Calculated properties

1. a-SiO2 with CH3 bonded to surface Si at 4.1 groups/nm², surface Si atom (bonded to 3 O and C; 2.7 Å below the adsorbate-free surface's top heavy atom) beside reacted XeF2 (split into Xe (with no bond to the surface), CH3F (with CH3 from the slab, with no bond to the surface) and F (on Si)), coverage 0.69 per nm²: r2SCAN+rVV10 (remark: one small patch, and a learned potential made the glass; other products may be lower) shortest Si–O bond length 1.64 Å, longest Si-O bond distance 1.65 Å, d_Si-C 1.84 Å